DFT results

amorphous In-Zn oxide (In:Zn = 1:2), O atom (bonded to 2 In and 2 Zn; 3.27 Å from the defect) at an O vacancy (charge 0; the missing O was bonded to 4 Zn; nearest metals Zn at 1.6 Å, Zn at 1.7 Å, Zn at 1.8 Å, Zn at 2.4 Å and Zn at 3.4 Å) | HSE06 on r²SCAN geometries (remark: such values missed their lab check; a learned potential made the glass) | ¹⁷O QCC (C_Q): 1.92 MHz
monoclinic ZrO2 (P21/c), Ga on Zr's site next to Ta on Zr's site, charge 0, atom: Ga with 6 O at 1.92 to 2.22 Å, part of the defect | PBEsol ΔSCF on r²SCAN geometries (remark: such values missed their lab check, which had only other elements) | Ga 2p BE shift referenced to the gallium-on-zirconium defect with charge -1: 0.14 eV
Cu substituting for Si at the coincidence interface of Si-terminated CoSi2(111) with Si-terminated 3C-SiC(111), substituting for Si 2.3 Å from the interface plane, one solute atom per 1.10 nm², matched at 9:13 surface cells, rotated by 13.9°, SiC strained by 1.5% and 1.5% | DFT-r2SCAN (remark: not checked against measurements; an idealized interface, with no sites tried inside the SiC) | segregation energy relative to a substitutional site in bulk CoSi2 (negative = favorable segregation): -0.41 eV
MoBr4 adsorbed on Mo(110) precovered with 10.7 CO per nm², 1.12 nm² cell | r²SCAN+rVV10//rev-vdW-DF2 (remark: the same calculation in rev-vdW-DF2 missed its lab check on clean surfaces; it may split as it lands; a ligand has nearly left the adsorbed molecule) | adsorption energy E_ads (negative = bound): -1.79 eV
anatase (TiO2), Mg–H complex (Mg_Ti–H_i), charge -1, C1 but nearly Cs symmetry, local vibrational mode: the highest of 2, mainly a stretch of O-H | PBEsol at r²SCAN's lattice | ω_harm: 3462 cm⁻¹
SiO2 (amorphous, Si-CH3 coverage 4.1 nm⁻²), N atom (bonded to O and Si of the surface) of adsorbed atomic N, surface coverage 0.69 nm⁻² | r²SCAN on r²SCAN+rVV10 geometries (remark: one small patch, and a learned potential made the glass; at best metastable, as a reacted form is lower; a bond of the surface opens; less sure, as electrons probably drifted into a level that the hole pulls down) | QTAIM charge of N in the presence of the core hole, including the hole's charge: -0.58 e | on-site spin magnetic moment μ_s of N (XPS final state, with core hole): 0.28 μ_B | screening electrons gained by the adsorbate with the core hole (Bader count, which overstates charge transfer): 0.94
regular Si-Si bond with added 2 H near the interface of SiO2 on relaxed Si0.25Ge0.75(001), distance from interface 2 into the Si0.25Ge0.75: 0.7 Å | TASK (remark: one site in one model; one charge is only metastable; the passivant doesn't stay bonded at the defect; the same calculation in HSE06 missed its lab check) | (+2/0) charge transition level above the VBM of Si0.25Ge0.75: -2.03 eV
Si(111):H with a single H on every topmost Si atom, Si atom (in SiH3; bonded to 3 H, and to Si of the surface) of reacted SiH2 (turned into SiH3 (with H from the slab, on Si)), surface coverage 0.87 nm⁻² | PBEsol ΔSCF on r²SCAN+rVV10 geometries (remark: its lab check passed, but had no case like this; other products may be lower) | Si 2p3/2 core-level binding energy (CLBE, from the surface's pre-adsorption vacuum level, aligned to one measured peak): 104.82 eV | Si 2p3/2 BE shift from the substrate signal: 0.70 eV